Calculated properties

Crystal	Space group	Functional	Remark	Result
BaPdPbBi	Cmcm	r2SCAN+rVV10	-	ρ 9.06 g cm⁻³; energy above the convex hull of competing phases 12 meV atom⁻¹; cohesive energy Ec 3.78 eV per atom; total DOS at the Fermi energy 0.45 per eV per atom
B2 CoAl	Pm-3m	phonons alone in r2SCAN, at 300 K	-	mean free path of conduction electrons at room temperature with the r2SCAN meta-GGA 85.2 nm
BaCN2	Immm	r2SCAN+rVV10	-	mean atomic volume 19 Å3/atom
Ba3Au2Bi2	R3m	r2SCAN+rVV10	-	net spin moment 0.0 μB per atom
BaCaNH	R-3m	r2SCAN+rVV10	-	mean atomic volume 19 Å3/atom
Li2Tm3PS4	R-3m	r2SCAN	-	formation energy -2.1 eV per atom
LiH2PO4	Pna21	r2SCAN	without LO-TO splitting	highest phonon wavenumber at q = 0 (without LO–TO splitting) 3250 cm⁻¹
Ca2LaHF6	I4/mmm	r2SCAN	-	net spin moment 0.0 μB per atom